{"formula": "H-Si(111) surface with each top Si atom singly terminated", "case": "etch step (*Si)SiI3 + HCl(g) → *SiH + SiI3Cl(g) (HCl breaking the last Si-Si back bond), simulation cell of 1.15 nm²", "xc": "HSE06-D3(BJ)//r2SCAN+rVV10", "remark": "its k-points omit Γ, so the gap may be too wide", "lowest unoccupied energy level of the slab relative to vacuum after the reaction step and removal of any gaseous product [eV]": -3.42}
{"formula": "H-Ge(111) surface with each top Ge atom singly terminated", "case": "etch step (*Ge)SiHF2 + HCl(g) → *GeH + SiHClF2(g) (HCl breaking the last Si-Ge back bond), simulation cell of 1.25 nm²", "xc": "HSE06-D3(BJ)//r2SCAN+rVV10", "remark": "its k-points omit Γ, so the gap may be too wide", "lowest unoccupied energy level of the slab relative to vacuum after the reaction step and removal of any gaseous product [eV]": -3.05}